OFR2 gives Br substituting for Se (site 3 of 5) in HfZr2SSe5 in P3m1 (1 in 20) (remark: doubtful: it includes the strain energy of another functional's geometry) a ΔE_sub of -0.07 eV.
r²SCAN gives antimony on the selenium site (Sb_Se) (next to 1 Hg and 3 Mg) in MgHgSe2 in Pmn21 (1 of 16 replaced) a ΔE_sub of 3.01 eV.
r²SCAN gives bromine on the fluorine site (Br_F) in Rb2ScAgF6 in I4/mmm (1 of 18 replaced) a ΔE_sub of 2.84 eV.
GGA-PBEsol gives copper on the silver site (Cu_Ag) in Mo5Ag2 in I4/mmm (1 of 10 replaced) a ΔE_sub of -0.26 eV.
r2SCAN+rVV10 predicts that cobalt on the iron site (Co_Fe) in FeZnSn2O6 in R3 (1 of 4 replaced) (remark: doubtful: the cells may differ in a second way, such as a distortion that only some of them made, so their differences needn't come from the stated change) has a ΔE_sub of -0.51 eV.
HSE gives mercury on the cadmium site (Hg_Cd) (site 3 of 3) in Cd3Zn2S3Te2 in Cm (1 of 9 replaced) (remark: doubtful: it includes the strain energy of another functional's geometry) a ΔE_sub of 0.94 eV.
GGA-PBEsol predicts that aluminum on the germanium site (Al_Ge) (site 9 of 12) in SnGe12Si3 in Pm (1 of 24 replaced) has a ΔE_sub of 0.39 eV.
MACE-MPA-0 (machine-learned potential) gives copper on the platinum site (Cu_Pt) in Pt2Al in Fm-3m (1 of 16 replaced) a ΔE_sub of 1.09 eV.
r2SCAN+SOC gives silver on the titanium site (Ag_Ti) in orthorhombic LaTiO3 (1 of 8 replaced) (remark: doubtful: it includes the strain energy of another functional's geometry) a ΔE_sub of 4.35 eV.
LDA gives manganese on the vanadium site (Mn_V) in VN in I41md (1 of 18 replaced) (remark: doubtful: it includes the strain energy of another functional's geometry) a ΔE_sub of 2.45 eV.
GGA-PBEsol predicts that Zn substituting for B in NaBTiO4 in I-4 (1 in 5) has a ΔE_sub of 5.14 eV.
PET-OMat-S (machine-learned potential) predicts that Cd substituting for Ag in CsAgTeS3 in P21/c (1 in 4) has a ΔE_sub of -0.57 eV.
r²SCAN predicts that aluminum on the tin site (Al_Sn) (site 2 of 2) in TaPd12Sn3 in P4/mmm (1 of 6 replaced) has a ΔE_sub of -0.68 eV.
HSE predicts that copper on the gold site (Cu_Au) in Au2ZnGa2 in P63/mmc (1 of 12 replaced) has a ΔE_sub of 0.59 eV.
r2SCAN+SOC predicts that In substituting for Ga in HfPtGa in P-62c (1 in 12) (remark: doubtful: it includes the strain energy of another functional's geometry) has a ΔE_sub of 0.62 eV.
PET-OMat-S (machine-learned potential) predicts that vanadium on the niobium site in NbRh in P4/mmm (1 of 16 replaced) has a ΔE_sub of 0.13 eV.
HSE predicts that cobalt on the iron site (Co_Fe) (site 1 of 2) in alpha-FeMoO4 (1 of 4 replaced) has a ΔE_sub of 0.04 eV.
r²SCAN gives cadmium on the indium site (Cd_In) (site 3 of 5) in In5GaP2Sb4 in P1 (1 of 10 replaced) a ΔE_sub of 0.67 eV.
HSE gives aluminum on the germanium site (Al_Ge) in La2Ni2GeAs in P-6m2 (1 of 4 replaced) a ΔE_sub of 1.25 eV.
LDA gives ruthenium on the vanadium site (Ru_V) in A15 V3Co (1 of 24 replaced) (remark: doubtful: it includes the strain energy of another functional's geometry) a ΔE_sub of -0.02 eV.
GGA-PBEsol predicts that Te substituting for Br (site 3 of 5) in Li4CuBr5 in R3m (1 in 15) has a ΔE_sub of 1.37 eV.
HSE predicts that lanthanum on the barium site (La_Ba) in Ba2TiSnO6 in Amm2 (1 of 6 replaced) (remark: doubtful: it includes the strain energy of another functional's geometry) has a ΔE_sub of -0.29 eV.
GGA-PBEsol gives copper on the platinum site (Cu_Pt) in Sr2CaPt6PdB2 in C2/m (1 of 18 replaced) a ΔE_sub of 1.14 eV.
optB88-vdW gives bismuth on the tin site (Bi_Sn) in ZrRhSn in P-62c (1 of 12 replaced) (remark: doubtful: it includes the strain energy of another functional's geometry) a ΔE_sub of 0.92 eV.